Calculated properties

Compound, Space group, Theory, Bulk modulus K [GPa]
Co3Cu3Al2, Fmmm, MACE-MPA-0 (machine-learned potential), 152